Calculated properties

Crystal  Symmetry  Method  Remark  Result
C$_{10}$H$_{8}$Br$_{2}$F$_{2}$Sb$_{2}$Pt  P-1, triclinic  sX-LDA  -  calculated minimum direct band gap 0.802 eV
SnPb$_{5}$SeTe$_{5}$  Cm, monoclinic  TPSS  doubtful  harmonic mean of the directional hole effective masses 0.198 mₑ
La$_{2}$AgAs$_{2}$O  C2/m, monoclinic  EV93  -  calculated bandgap energy 0.15 eV
Cd3ZnSTe3  R3m  GGA-PBEsol  -  lowest zone-centre optic mode frequency (negative when imaginary) 23.71 1/cm; energy at which optical absorption first reaches 10 per micrometre 2.175 eV; reflectance at 589 nm 30.05 %; refractive index at 589 nm 3.374; extinction coefficient at 589 nm 0.403; refractive index at 193 nm 1.465